Crystal & Space group & Functional & Remark & ω$_{max}$(Γ) [1/cm] \\
\hline
NiV$_{2}$O$_{6}$ & No. 14 & r²SCAN+U & without LO-TO splitting & 905 \\
Sr(N3)F & P-6m2 & PBE0 & without LO-TO splitting & 2204 \\